Computed values

Formula  experiment  Functional  Length of lattice vector a [Å]  Lattice parameter c [Å]  Calculated density [g/cm^3]  Mean nearest-neighbour distance [Å]  Minimum first-shell distance around Fe [Å]  Distance from iron to the furthest atom in its first coordination sphere [Å]
tetragonal FeSi2  a = 2.69, c = 5.13 Å (α), density 4.74 g/cm³ (tetragonal, 298 K)  r2SCAN meta-GGA  2.680  5.108  5.072  2.340  2.347  2.347